Compound & Space group & System & Theory & Remark & Result \\
\hline
Ti2Ru6B & Fm-3m & - & SOGGA & - & heat of formation -0.3 eV/atom \\
ZrBi3AgNa2S8 & #12 & - & mBEEF & doubtful: it includes the strain energy of another functional's geometry & heat of formation -0.8 eV/atom \\
Al4CuCoRu2 & #99 & (110) slab, d_slab = 6.3 Å & PET-OMat-S (machine-learned potential) & - & surface energy per unit area 1.8 J m-2 \\
In2AlP3 & Pm & neutral P-on-Al antisite (site 2 of 2), 24-atom cell, from the pure elements & TM & doubtful: it includes the strain energy of another functional's geometry & defect formation energy 2.9 eV \\
Y2Sb & - & thin (001)-oriented layer, approximately 8 Å thick, with Er on the outermost Y sites & DFT-LDA & - & net magnetic moment μ 0.8 μB per atom \\
ZnTi4 & #69 & - & DFT (r2SCAN) & - & cell volume per atom 17 Å^3/atom \\
SnHgCs2Te4 & #121 & (100) slab, d_slab = 9.0 Å & r²SCAN+D3(BJ) & - & calculated minimum direct energy gap 1.541 eV \\
Cu3AgPd2 & - & thin (101)-oriented layer, film thickness ~8 Å, {310}-oriented with respect to the parent cubic axes & hybrid DFT (HSE06) & - & calculated bandgap 0.0 eV \\
Th2NBiO & I-4m2 & - & DFT (r2SCAN) & - & bulk elastic modulus 100 GPa \\
Rh6TiHf & #123 & Mn-on-Hf substitution (Mn_Hf), site fraction 1/4 & DFT (r2SCAN) & doubtful & substitutional energy 2.3 eV \\
HfCu2BaSe4 & #23 & (010) slab, d_slab = 11.5 Å & DFT (PBEsol) & - & IP 5.6 eV \\
Zn2Pd2Ca & #127 & - & vdW-DF3-opt2 & - & electronic density of states near the Fermi level (within about 0.4 eV) 0.346 states/eV per atom \\